First-principles data

compound, space group, case, expt., functional, remark, result
perovskite sodium magnesium hydride, -, -, -, r2SCAN, -, highest phonon frequency 1491 cm-1; mean phonon frequency 623 cm-1; Debye temperature of the mean phonon frequency 1195 K; widest phonon gap 144 cm-1; zero point energy 115.9 meV/atom; isochoric specific heat at 298 K 1.37 J/(g K)
hexagonal Ta3Se4, No. 176, -, -, r2SCAN, -, computed band gap with spin-orbit coupling 0.00 eV
VSb2O5, Pnma, at 600 K, -, r2SCAN+U, -, cubic forces at classical thermal displacements percent of harmonic 22; four phonon percent of heat carrying phonons scattering 24; tunnelling percent of conductivity 28
cubic TmNiBi, No. 216, -, -, r2SCAN, -, mean on site force constant (Tm) 130 N/m; mean on site force constant (Ni) 92 N/m; mean on site force constant (Bi) 144 N/m
wülfingite (zinc(II) hydroxide), -, -, -, r2SCAN, -, elastic constant (C11) 58.7 GPa; elastic constant (C12) 31.9 GPa; elastic constant (C13) 35.0 GPa; elastic constant (C22) 73.5 GPa; elastic constant (C23) 41.6 GPa; elastic constant (C33) 66.4 GPa
AlNbO4, P2/c, at 600 K, -, r2SCAN, -, lattice thermal conductivity within one 100 nm grain (a) 4.6 W/(m K); lattice thermal conductivity within one 100 nm grain (b) 3.0 W/(m K); lattice thermal conductivity within one 100 nm grain (c) 5.2 W/(m K)
RbMnAs, P4/nmm, -, -, r2SCAN+rVV10, -, vibrational free energy (50 K) 23 meV/atom; vibrational free energy (100 K) 18 meV/atom; vibrational free energy (200 K) -7 meV/atom; vibrational free energy (298 K) -42 meV/atom; vibrational free energy (600 K) -196 meV/atom; vibrational free energy (1000 K) -459 meV/atom
Sr2YbTaO6, P21/c, at 600 K, -, r2SCAN, -, lattice thermal conductivity within one 100 nm grain (a) 1.8 W/(m K); lattice thermal conductivity within one 100 nm grain (b) 1.8 W/(m K); lattice thermal conductivity within one 100 nm grain (c) 1.8 W/(m K)
cubic CaLu2O4, No. 227, -, -, r2SCAN, -, electron Frohlich coupling 1.84; electron polaron binding 128 meV; electron polaron mass 0.59 m_e; mean longitudinal polar phonon 68 meV
rhombohedral NaTbSe2, No. 166, T = 600 K, -, r2SCAN+rVV10, -, lattice thermal conductivity 1.8 W/(m K); isotopically pure lattice thermal conductivity 1.8 W/(m K); lattice thermal conductivity in 100 nm grains 1.6 W/(m K); lattice thermal diffusivity 1.1 mm²/s; isochoric heat capacity 1.62 MJ/(m³ K); heat capacity weighted anharmonic linewidth percent of frequency 4.6
rhombohedral Sr3NiPtO6, No. 167, -, -, r2SCAN+U, -, specific heat at 300 K 0.380 J/(g K)
lime (calcia), -, electrons in the conduction band, -, r2SCAN + spin-orbit coupling, -, highest power factor over relaxation time (300 K) 11 ×10¹⁰ W/(m K² s); highest power factor over relaxation time (600 K) 32 ×10¹⁰ W/(m K² s); highest power factor over relaxation time (900 K) 58 ×10¹⁰ W/(m K² s)
CsH2PO2, Pnma, -, -, r2SCAN, -, highest phonon frequency 2334 cm-1; highest longitudinal phonon frequency at gamma 2334 cm-1; mean phonon frequency 670 cm-1; Debye temperature of the mean phonon frequency 1285 K; widest phonon gap 1025 cm-1; zero point energy 124.6 meV/atom
hexagonal lithium peroxide, -, free holes, -, HSE06 + spin-orbit coupling, -, Seebeck coefficient at 600 K (doping 1e+18 per cm³) 846 μV/K; Seebeck coefficient at 600 K (doping 1e+19 per cm³) 648 μV/K; Seebeck coefficient at 600 K (doping 1e+20 per cm³) 450 μV/K; Seebeck coefficient at 600 K (doping 1e+21 per cm³) 253 μV/K
orthorhombic La4O4SeS2, No. 38, -, -, r2SCAN, -, static permittivity 17.4
orthorhombic Dy(SeO3)Cl, No. 62, -, -, r2SCAN, -, highest polar longitudinal frequency 909 cm-1
hexagonal WMoSe3S, No. 187, free holes, -, HSE06 + spin-orbit coupling, -, Seebeck coefficient at 300 K (doping 1e+18 per cm³) 401 μV/K; Seebeck coefficient at 300 K (doping 1e+19 per cm³) 204 μV/K; Seebeck coefficient at 300 K (doping 1e+20 per cm³) 67 μV/K; Seebeck coefficient at 300 K (doping 1e+21 per cm³) 35 μV/K
orthorhombic Na3POS3 (sodium trithiophosphate), No. 36, -, -, r2SCAN, signs depend on the cell's orientation, ions' part of the Pockels coefficient (r51) -0.52 pm/V; ions' part of the Pockels coefficient (r42) -0.97 pm/V; ions' part of the Pockels coefficient (r13) 0.07 pm/V; ions' part of the Pockels coefficient (r23) 0.11 pm/V; ions' part of the Pockels coefficient (r33) -0.08 pm/V
KNaTiO3, C2/c, electrons, -, HSE06 + spin-orbit coupling, "The electrons are so heavy that they may hop rather than move in bands, which the calculation assumes", Seebeck coefficient at 600 K (doping 1e+18 per cm³) -788 μV/K; Seebeck coefficient at 600 K (doping 1e+19 per cm³) -590 μV/K; Seebeck coefficient at 600 K (doping 1e+20 per cm³) -392 μV/K; Seebeck coefficient at 600 K (doping 1e+21 per cm³) -199 μV/K
monoclinic Hf(AsO4)F, No. 12, -, -, r2SCAN, -, "rms displacement along one axis (O, 0 K) 5.8 pm; rms displacement along one axis (O, 300 K) 9.1 pm; rms displacement along one axis (F, 0 K) 6.1 pm; rms displacement along one axis (F, 300 K) 10.1 pm; rms displacement along one axis (As, 0 K) 3.2 pm; rms displacement along one axis (As, 300 K) 5.9 pm"
tetragonal Sr3Ga2O6, No. 139, electrons in the conduction band, -, HSE06 + spin-orbit coupling, -, Seebeck coefficient at 600 K (doping 1e+18 per cm³) -484 μV/K; Seebeck coefficient at 600 K (doping 1e+19 per cm³) -290 μV/K; Seebeck coefficient at 600 K (doping 1e+20 per cm³) -122 μV/K
vacancy-ordered double perovskite Rb2SnBr6, Fm-3m, -, -, HSE06, -, electronic permittivity 3.30; refractive index 1.82; birefringence 0.000; reflectance below the gap 0.084; electronic polarisability 30.7 Å³ per formula unit
trigonal MgSb4Te7, No. 164, -, -, HSE06 + spin-orbit coupling, -, undoped carriers of each sign (300 K) 1.2e+17 per cm³; undoped carriers of each sign (600 K) 1.7e+18 per cm³; undoped carriers of each sign (900 K) 7.1e+18 per cm³
rhombohedral GeSbTe3, No. 160, -, -, r2SCAN, -, phonon energy below which half of the resistivity at 77 K lies 6.8 meV
hexagonal BaCuP, No. 194, electrons in the conduction band, -, HSE06 + spin-orbit coupling, -, highest power factor over relaxation time (300 K) 6.7 ×10¹⁰ W/(m K² s); highest power factor over relaxation time (600 K) 18 ×10¹⁰ W/(m K² s); highest power factor over relaxation time (900 K) 33 ×10¹⁰ W/(m K² s)
tetragonal Sc3C4, No. 128, T = 600 K, -, r2SCAN, "metallic, and in good metals electrons carry most of the heat; the lattice part leaves out scattering by electrons, so may be too high", lattice thermal conductivity 3.9 W/(m K); isotopically pure lattice thermal conductivity 3.9 W/(m K); lattice thermal conductivity in 100 nm grains 3.1 W/(m K); lattice thermal diffusivity 1.3 mm²/s; isochoric heat capacity 3.05 MJ/(m³ K); heat capacity weighted anharmonic linewidth percent of frequency 2.8
MgBe2Se3, Cc, holes, -, r2SCAN + spin-orbit coupling, -, highest power factor over relaxation time (300 K) 8.2 ×10¹⁰ W/(m K² s); highest power factor over relaxation time (600 K) 25 ×10¹⁰ W/(m K² s); highest power factor over relaxation time (900 K) 41 ×10¹⁰ W/(m K² s)
triclinic Hf3TiO8, No. 2, electrons in the conduction band, -, r2SCAN + spin-orbit coupling, "The electrons are so heavy that they may hop rather than move in bands, which the calculation assumes", Seebeck coefficient at 300 K (doping 1e+18 per cm³) -767 μV/K; Seebeck coefficient at 300 K (doping 1e+19 per cm³) -568 μV/K; Seebeck coefficient at 300 K (doping 1e+20 per cm³) -370 μV/K; Seebeck coefficient at 300 K (doping 1e+21 per cm³) -171 μV/K
tetragonal RbKNa2S2, No. 99, T = 300 K, -, r2SCAN+rVV10, -, lattice thermal conductivity within one 100 nm grain (a) 1.6 W/(m K); lattice thermal conductivity within one 100 nm grain (b) 1.6 W/(m K); lattice thermal conductivity within one 100 nm grain (c) 0.98 W/(m K)
alpha-zinc phosphide, No. 137, -, Debye temperature = 284 K (300 K), r2SCAN, -, highest phonon frequency 371 cm-1; highest longitudinal phonon frequency at gamma 364 cm-1; mean phonon frequency 185 cm-1; Debye temperature of the mean phonon frequency 354 K; widest phonon gap 18 cm-1; zero point energy 34.3 meV/atom
rhombohedral LaScO3 (lanthanum scandate), No. 167, electrons in the conduction band, -, r2SCAN + spin-orbit coupling, -, Seebeck coefficient at 900 K (doping 1e+18 per cm³) -837 μV/K; Seebeck coefficient at 900 K (doping 1e+19 per cm³) -638 μV/K; Seebeck coefficient at 900 K (doping 1e+20 per cm³) -440 μV/K; Seebeck coefficient at 900 K (doping 1e+21 per cm³) -244 μV/K
BaMgBiF, P4/nmm, holes, -, r2SCAN + spin-orbit coupling, "The undoped crystal's own electrons and holes change the coefficient by 10 μV/K or more up to 10¹⁸ per cm³ at 900 K, and the second set's often at heavier doping and lower temperature too. Those values hang on the gap, and on giving electrons and holes the same relaxation time. r2SCAN usually makes a gap too narrow. HSE06 gives these bands a gap of 0.90 eV", Seebeck coefficient at 900 K (doping 1e+18 per cm³) 421 μV/K; Seebeck coefficient at 900 K (doping 1e+19 per cm³) 392 μV/K; Seebeck coefficient at 900 K (doping 1e+20 per cm³) 208 μV/K; Seebeck coefficient at 900 K (doping 1e+21 per cm³) 94 μV/K